Crystal & Symmetry & Case & Theory & Distance from the Ar atom to its nearest neighbour, Li (charge +3) [Å] \\
\hline
ferroelectric LiNbO3 & R3c, No. 161 & Ar interstitial defect & DD-RSH-CAM & 2.17 \\